DFT results

* bare β-Ga2O3(010), surface Ga atom (bonded to 3 O, and to N of the adsorbate; 0.2 Å below the adsorbate-free surface's top heavy atom; one of 2 alike) beside the adsorbed product of the step Hf(NMe2)4 → Hf(NMe2)3* + NMe2*, coverage 0.73 per nm²: r2SCAN ΔSCF on r2SCAN+rVV10 geometries (remark: its lab check passed, but had no case like this; the surface is metastable, as it has a lower form; its calibration, in a metal, may not carry over; the product may have lower forms) Ga 2p3/2 BE (vs. E_vac of the adsorbate-free surface, one-point calibration to experiment) 1123.21 eV